First-principles data

CaZn2P2O8 (P-1), (010) face, outermost layer O, subsurface Zn by DFT-r2SCAN => surface energy γ 0.53 J/m^2
La2ZnRhO6 (P21/c), (010) surface, ending in half a plane of O over half a plane of O, La, O, ZnRh, O, La, 2 O, 2 O and La by DFT-r2SCAN => surface energy γ 1.34 J/m^2
Sr2P4O12·6H2O (P-1), (001) surface, ending in H over O, H, H and O by DFT-r2SCAN => surface energy γ 0.31 J/m^2
strontium copper phosphide Sr2Cu6P5 (I4/mmm), (107) face, outermost layer Cu, subsurface CuP by DFT-r2SCAN => surface energy γ 0.59 J/m^2
HfNi5 intermetallic (F-43m), (110) face, outermost layer a half layer of Ni, subsurface HfNi3 by DFT-r2SCAN => surface energy γ 2.45 J/m^2
PbSb2O6-type MnSb2O6, (0001) face, outermost layer a half layer of Mn, subsurface 3 O by r2SCAN+U => surface energy γ 0.70 J/m^2
pyrochlore Ti2Y2O7, (110) face, outermost layer a half layer of YTi, subsurface 2 O by DFT-r2SCAN => surface energy γ 1.09 J/m^2
lithium indium niobium chloride LiInNb3Cl9 (P-1), (100) face, outermost layer Li, subsurface In by DFT-r2SCAN => surface energy γ 0.10 J/m^2
gadolinium molybdenum carbide Gd2Mo2C3 (C2/m), (100) face, outermost layer a half layer of C, subsurface Gd by DFT-r2SCAN => surface energy γ 2.16 J/m^2
InSbS3 (Pnma), (102) face, outermost layer S, subsurface InSbS by r2SCAN+rVV10 => surface energy γ 0.37 J/m^2
zirconium lead sulfide Zr5Pb3S (P63/mcm), (10-10) face, outermost layer Pb, subsurface Zr by DFT-r2SCAN => surface energy γ 1.45 J/m^2
O3-type CrNaO2, (10-11) face, outermost layer a half layer of Na, subsurface O by r2SCAN+U => surface energy γ 1.58 J/m^2
C-type Tm2O3, (201) face, outermost layer O (out of TmO2), subsurface Tm, TmO (out of TmO2) and 2 O by DFT-r2SCAN => surface energy γ 2.13 J/m^2
AgSiF5 (C2/c), (010) surface, ending in 2 F over Ag by DFT-r2SCAN => surface energy γ 0.14 J/m^2
Chevrel-phase Mo3Se4, (10-11) face, outermost layer Se, subsurface Se and Mo by DFT-r2SCAN => surface energy γ 0.31 J/m^2
yttrium silver hafnium sulfide YAgHfS4 (Imma), (011) face, outermost layer a half layer of Y, subsurface Ag by DFT-r2SCAN => surface energy γ 0.68 J/m^2